SevenNet-l3i5 (machine-learned potential) predicts that the (001) surface plane of Ca2Ni intermetallic (No. 63) (11.9 Å film) has a surface energy of 0.45 J m⁻².

BEEF-vdW gives a CaYSe2F(100) slab (No. 129) (7.9 Å film) (remark: doubtful: it includes the strain energy of another functional's geometry) a surface energy of 0.66 J m⁻².

LDA gives the (11-20) surface plane of Sc2Ag2C (scandium silver carbide) (No. 166) (9.7 Å film) (remark: doubtful: it includes the strain energy of another functional's geometry) a surface energy of 1.44 J m⁻².

PBEsol+SOC predicts that the (010) surface of WCrO4 (Cmmm) (6.7 Å film) (remark: not the ground state; doubtful: it includes the strain energy of another functional's geometry) has a surface energy of 0.88 J m⁻².

BLYP gives the (110) surface plane of TaCo5Al4 intermetallic (No. 123) (7.9 Å film) (remark: doubtful: it includes the strain energy of another functional's geometry) a surface energy of 1.68 J m⁻².

r2SCAN predicts that the (010) surface of Mg4La2PtCu (Amm2) (10.8 Å film) has a surface energy of 1.02 J m⁻².

PET-OMat-S (machine-learned potential) gives a Ga2Al3P3Sb2(100) slab (No. 44) (8.1 Å film) a surface energy of 0.59 J m⁻².

r2SCAN predicts that the (11-20) surface of Mn2Fe5Co (P-6m2) (6.1 Å film) (remark: doubtful) has a surface energy of 1.76 J m⁻².

PBEsol predicts that the (010) surface of Au5Sn2Sb2 (C2/m) (6.7 Å film) (remark: doubtful: the cells may differ in a second way, such as a distortion that only some of them made, so their differences needn't come from the stated change) has a surface energy of 0.48 J m⁻².

N12 gives the (010) surface plane of V5Ru6Si (vanadium ruthenium silicide) (No. 65) (19.0 Å film) (remark: doubtful: it includes the strain energy of another functional's geometry) a surface energy of 2.80 J m⁻².

PBEsol predicts that the (010) surface plane of Y5ZrSb6 (yttrium zirconium antimonide) (No. 12) (6.4 Å film) has a surface energy of 1.22 J m⁻².

HSE06 predicts that a CsIBr2(11-20) slab (No. 166) (6.4 Å film) has a surface energy of 0.04 J m⁻².

HSE06 predicts that the (001) surface of FePdSb4 (P21/c) (9.6 Å film) (remark: doubtful: it includes the strain energy of another functional's geometry) has a surface energy of 0.47 J m⁻².

HSE06 gives the (110) surface of Ca2BiAs (P4/mmm) (7.5 Å film) (remark: doubtful: it includes the strain energy of another functional's geometry) a surface energy of 0.45 J m⁻².

PBEsol gives a NaBa2O6I(110) slab (No. 225) (11.7 Å film) a surface energy of 0.77 J m⁻².

r2SCAN+rVV10 gives a BaYNO(110) slab (No. 29) (10.9 Å film) a surface energy of 0.77 J m⁻².

PBEsol gives the (11-20) surface of Mg4Pt2GaSi (P-6m2) (6.5 Å film) a surface energy of 1.23 J m⁻².

r2SCAN predicts that the (11-20) surface plane of CaIrGaAl intermetallic (No. 160) (12.8 Å film) has a surface energy of 1.32 J m⁻².

PBEsol gives the (100) surface of YbVO4 (I41/amd) (3.5 Å film) a surface energy of 0.71 J m⁻².

HSE06 gives a Sb2OS2(100) slab (No. 36) (5.8 Å film) a surface energy of 0.34 J m⁻².

PBEsol gives the (001) surface of Au2Cu (I4/mmm) (16.5 Å film) a surface energy of 0.99 J m⁻².

PBEsol gives the (001) surface plane of Fe6CoPd5 intermetallic (No. 71) (16.8 Å film) a surface energy of 2.06 J m⁻².

vdW-DF3-opt2 gives the (110) surface of Sc3ZnAl2 (P4/mmm) (9.3 Å film) (remark: doubtful: it includes the strain energy of another functional's geometry) a surface energy of 1.51 J m⁻².

PET-OMat-S (machine-learned potential) gives a pyrite-type GeN2(110) slab (6.6 Å film) a surface energy of 1.96 J m⁻².

r2SCAN+D3(BJ) gives the (100) surface plane of Ga3Al2P5 (gallium aluminum phosphide) (No. 5) (4.3 Å film) (remark: doubtful: it includes the strain energy of another functional's geometry) a surface energy of 1.70 J m⁻².

SevenNet-0 (machine-learned potential) predicts that the (100) surface plane of MnPd8 intermetallic (No. 139) (8.2 Å film) has a surface energy of 1.39 J m⁻².

PBEsol predicts that the (11-20) surface plane of Ti4NiGaN2 (titanium nickel gallium nitride) (No. 187) (4.4 Å film) has a surface energy of 2.33 J m⁻².

HSE06 gives a CrWCN(11-20) slab (No. 156) (8.4 Å film) (remark: doubtful: it includes the strain energy of another functional's geometry) a surface energy of 3.01 J m⁻².

LDA predicts that the (001) surface of HfZr2CN2 (I4/mmm) (13.8 Å film) (remark: doubtful: it includes the strain energy of another functional's geometry) has a surface energy of 1.60 J m⁻².

LDA predicts that a Ca2PF(010) slab (No. 59) (8.5 Å film) has a surface energy of 0.95 J m⁻².

PET-OMAD-S (machine-learned potential) predicts that the (11-20) surface plane of TiW6 intermetallic (No. 148) (5.9 Å film) has a surface energy of 3.66 J m⁻².

LDA predicts that the (100) surface plane of HfNiGe2 (hafnium nickel germanide) (No. 31) (7.8 Å film) (remark: doubtful: it includes the strain energy of another functional's geometry) has a surface energy of 1.61 J m⁻².